First-principles data

compound, symmetry, system, theory, remark, result, experiment
Fe2CoPt2MnNi2, C2/m, -, RPBE, doubtful: it includes the strain energy of another functional's geometry, energy of mixing from Fe2CoPt2Ni3 and Fe2CoPt2Mn3 in the C2/m structure -52.46 meV/atom, -
Hf4ZrN5, R-3m, "neutral Hf monovacancy (site 1 of 2), 30 atoms per supercell", LAK, -, density of states within about 0.4 eV of the Fermi level 0.243 states/eV per atom, -
PtNiSi2 (010) surface, Pmc21, 5.8 Å thick film, r2SCAN+SOC, doubtful: it includes the strain energy of another functional's geometry, surface energy 2.19 J/m², -
InGa3Al2As6, P3m1, "Cd dopant on a Ga site (site 1 of 3), site fraction 1/12", PBE, -, computed gap between filled and empty levels 0.000 eV; computed widest gap near the Fermi level 0.218 eV, -
InP, -, "thin (110)-oriented layer, around 13 angstroms thick, outermost phosphorus swapped out for antimony", HSE06@PBE, -, electron affinity 3.69 eV, -
L12 Mg3Sn (111) surface, -, 12.8 Å thick film, PBEsol, doubtful, density of states within about 0.2 eV of the Fermi level 0.360 states/eV per atom, -
L10 NiCu (110) surface, -, 7.0 Å thick film, PBEsol, -, mean distance to the nearest neighbour 2.425 Å; distance between the film's outermost nuclei 5.235 Å; shortest distance between two atoms 2.401 Å, -
Al5PAs3Sb, R3m, -, PBEsol, -, lattice constant a 4.049 Å; lattice constant c 49.70 Å, -
monoclinic LaTaO4 (001) surface, -, 3.8 Å thick film, PBE, -, computed band gap 4.22 eV, -
Ge3Si3N8, Pm, "Ga dopant on a Ge site (site 2 of 3), site fraction 1/6", PBEsol, -, computed widest gap near the Fermi level 3.288 eV; computed gap between filled and empty levels 0.000 eV, -
CaMgSi, Pnma, -, PET-OMat-S (machine-learned potential), -, formation energy -0.43 eV per atom, -
InGaAlN3, P21, -, PBE, -, computed band gap 1.82 eV, -
TaGe2, P3212, -, PBEsol, -, density of states within about 0.4 eV of the Fermi level 0.321 states/eV per atom, -
CuPt-ordered InAlP2 (11-20) surface, -, 8.1 Å thick film, PBE, -, mean distance to the nearest neighbour 2.404 Å; distance between the film's outermost nuclei 6.821 Å; shortest distance between two atoms 2.344 Å, -
FeNbTe3, P21/m, "2D sheet, layer number N = 1", PBE+D3(BJ), -, formation energy -0.17 eV per atom, -
Al3GaP4, P63mc, -, PBEsol, doubtful: it includes the strain energy of another functional's geometry, formation energy -0.52 eV per atom, -
L12 Pt3Zn, -, -, optB88-vdW, doubtful, mean Fermi velocity 4.073 10⁵ m/s, -
Ta3AlC2 MAX phase, -, "Cd dopant on an Al site, 16.7% Cd substitution", PBEsol, doubtful, density of states within about 0.4 eV of the Fermi level 0.237 states/eV per atom, -
AgAl5S8, F-43m, "neutral Al vacancy (6-fold site), 28-atom cell", PBE, -, mean outward shift of the defect site's first shell of neighbours 0.032 Å; largest shift of a host atom 0.181 Å, -
B1 LaSe (110) surface, -, 12.8 Å thick film, r2SCAN, -, work function 2.24 eV, -
D022 TaAl3, I4/mmm, -, rSCAN, -, density of states within about 0.2 eV of the Fermi level 0.137 states/eV per atom, -
MoAlSi, P3212, -, WC, -, computed band gap 0.00 eV, -
MgCdIn4S8, F-43m, -, PBE, -, mean electron effective mass 0.13 electron masses, -
WMoS3Se, Cm, "2D sheet, 3L", PBEsol, doubtful, ionization potential 5.64 eV, -
zinc-blende InSb (110) surface, -, 6.9 Å thick film, vdW-DF-C09, -, computed band gap 0.24 eV, "bulk InSb (zincblende, F-43m): band gap = 0.18 eV (298 K)"
AuCu3-type YIn3, Pm-3m, -, PBEsol, -, density of states within about 0.2 eV of the Fermi level 0.477 states/eV per atom, -
In2GaSb3 (100) surface, I-4m2, 9.0 Å thick film, r2SCAN+D4, -, ionization potential 4.72 eV, -
Pb4SSeTe2 (010) surface, C2/m, 11.0 Å thick film, PBEsol, -, ionization potential 4.51 eV, -
Bi-V, -, -, PBE, doubtful, density of states within about 0.4 eV of the Fermi level 0.606 states/eV per atom, -
RbAuS (100) surface, Cmcm, 16.5 Å thick film, r2SCAN, doubtful: it includes the strain energy of another functional's geometry, surface energy 0.21 J/m², -
3C-SiC, -, "In dopant on a Si site, site fraction 1/16", PBE, doubtful, net spin moment of the cell 0.341 μB; largest spin moment on one atom 0.028 μB, -
1T-PdTe2 (11-20) surface, -, 10.1 Å thick film, PBE, -, work function 4.70 eV, -